DFT results

Nb2CrMn3Ru6 [#12]
functional: DFT (LDA)
remark: doubtful: it includes the strain energy of another functional's geometry
NbMnRu2–CrMnRu2 mixing energy (P4/mmm endmembers as reference): 24.12 meV atom⁻¹